Computed values

rev-vdW-DF2 run on C6* (chain) → 2 CCC* on Rh(111), chain-C6: a chain of bare carbon atoms (remark: this method missed its lab check; the surface itself rearranges) finished: activation energy from the adsorbed reactant = 1.59 eV